Calculated properties

| Formula | Functional | Remark | Energy of substitutional Ga above the most favourable Ga configuration there [eV] | Energy of the Ga_Ir–V_Ir pair relative to the most stable Ga state there [eV] |
|---|---|---|---|---|
| volume diffusion of Ga in fcc Ir | DFT-PBEsol | the same calculation in r2SCAN missed its lab check | 0.00 | 1.75 |